Simulation summary

[transition-state theory on optB88-vdW//r2SCAN+rVV10 (no better than guessing on published processes)] bare TiN(100) versus amorphous SiO2 with 4.1 OH per nm², initial uptake of tricarbonyl(cycloheptatriene)molybdenum after the inhibitor (dimethylamino)trimethylsilane (100 Pa; a layer with a one-molecule gap in each cell wherever it stays), precursor at 10 Pa (remark: r2SCAN+rVV10 missed its lab check on sticking probabilities; first steps on ideal surfaces, not a film's selectivity; one patch of a glass that a learned potential made; the limits are for a further step that takes 1 s or no time; the slab has a lower form; this approach missed its lab check on selectivity; uptake on SiO2 is rough; uptake on TiN(100) may be too high): lower limit of log10(uptake rate on TiN(100) / uptake rate on SiO2) at 150 °C = 10.8, lower limit of log10(uptake rate on TiN(100) / uptake rate on SiO2) at 250 °C = 9.8, upper limit of log10 of the uptake rate on TiN(100) over that on SiO2 at 150 °C = 14.4, upper limit of log10 of the uptake rate on TiN(100) over that on SiO2 at 250 °C = 15.1